Computed values

formula  space group  system  functional  result
orthorhombic ZnGeN2(100) slab  Pna2_1  10.8 Å film  DFT-LDA  mean distance to the nearest neighbour 1.841 Å; distance between the film's outermost nuclei 9.218 Å; shortest distance between two atoms 1.757 Å
ordered NbAs0.75P0.25(010) slab  Cm  6.8 Å film  r2SCAN meta-GGA  mean distance to the nearest neighbour 2.550 Å; distance between the film's outermost nuclei 5.790 Å; shortest distance between two atoms 2.438 Å
Si2CGe(11-20) slab  R3m  6.9 Å film  DFT (PBE)  mean distance to the nearest neighbour 2.014 Å; distance between the film's outermost nuclei 6.818 Å; shortest distance between two atoms 1.845 Å
Co(001) slab  Fm-3m  19.0 Å film  DFT (PBEsol)  mean distance to the nearest neighbour 2.441 Å; distance between the film's outermost nuclei 17.31 Å; shortest distance between two atoms 2.415 Å
ordered W0.5Mo0.5(010) slab  Cmmm  9.0 Å film  DFT (PBE)  mean distance to the nearest neighbour 2.679 Å; distance between the film's outermost nuclei 6.619 Å; shortest distance between two atoms 2.661 Å
RhCo2Pt3  P4/mmm  (101) surface, 7.9 Å film  DFT (PBE)  mean distance to the nearest neighbour 2.558 Å; distance between the film's outermost nuclei 6.726 Å; shortest distance between two atoms 2.393 Å
monoclinic ZrLi2O3(010) slab  -  13.6 Å film  DFT (PBE)  mean distance to the nearest neighbour 2.002 Å; distance between the film's outermost nuclei 12.47 Å; shortest distance between two atoms 1.947 Å
Rh2WTi(110) slab  P4/mmm  5.9 Å film  DFT (PBEsol)  mean distance to the nearest neighbour 2.569 Å; distance between the film's outermost nuclei 4.495 Å; shortest distance between two atoms 2.515 Å
MoW2Ge3Si3(010) slab  Cm  4.6 Å film  DFT (PBE)  mean distance to the nearest neighbour 2.545 Å; distance between the film's outermost nuclei 3.880 Å; shortest distance between two atoms 2.487 Å
PbSiN2  P3m1  two-dimensional structure, 1 layer  PBE+D3(BJ)  mean distance to the nearest neighbour 1.892 Å; height between the outermost atoms 3.507 Å; lattice constant a 3.126 Å
ordered TaGa0.5Al0.5(110) slab  Pmmm  7.0 Å film  DFT (PBEsol)  mean distance to the nearest neighbour 2.751 Å; distance between the film's outermost nuclei 5.052 Å; shortest distance between two atoms 2.706 Å
orthorhombic PtSi(100) slab  Pnma  11.3 Å film  DFT (PBE)  mean distance to the nearest neighbour 2.413 Å; distance between the film's outermost nuclei 10.33 Å; shortest distance between two atoms 2.367 Å
rock-salt TiN(110) slab  -  6.0 Å film  DFT (PBE)  mean distance to the nearest neighbour 2.010 Å; distance between the film's outermost nuclei 4.435 Å; shortest distance between two atoms 1.977 Å
α-Al(001) slab  -  6.0 Å film  DFT-LDA  mean distance to the nearest neighbour 2.817 Å; distance between the film's outermost nuclei 4.123 Å; shortest distance between two atoms 2.817 Å
VNiTe4(010) slab  P2_1/m  3.6 Å film  DFT (PBEsol)  mean distance to the nearest neighbour 2.469 Å; distance between the film's outermost nuclei 2.744 Å; shortest distance between two atoms 2.442 Å
GaInPSb(11-20) slab  P3m1  6.3 Å film  DFT (PBEsol)  mean distance to the nearest neighbour 2.488 Å; distance between the film's outermost nuclei 5.117 Å; shortest distance between two atoms 2.344 Å